Computed values

[r2SCAN on r2SCAN+rVV10 geometries] amorphous porous organosilicate (SiCOH) with a 2:3 molar ratio of methyl groups to silicon (Si₂₇C₁₈O₄₅H₅₄ structural model), reaction Si-CH3 + HBr → Si-Br + CH4 of one molecule with one Si-CH3 bond, at one 1.84 Å bond picked for a low transition state, with the attacked Si bonded to 3 O and 1 C, and the leaving C to 3 H and 1 Si at angles of 111°, 111° and 111° to the bond (remark: the same calculation in r2SCAN+rVV10 missed its lab check on reaction energies; the glass is a bond-switching model): reaction energy (from the free gas and the empty glass, with the by-product removed to the gas, negative if favourable) = -1.02 eV
[r2SCAN+rVV10 on rescaled rev-vdW-DF2 geometries] Rh(100) surface bearing a layer of atomic N, 10.4 N atoms/nm² (remark: the same calculation in rev-vdW-DF2 missed its lab check on pure metals; metastable, as a structure with two adatoms bonded lies lower): mean adsorption energy per N atom (N taken from gaseous NH3 minus 3/2 H2, negative if exothermic) = 0.90 eV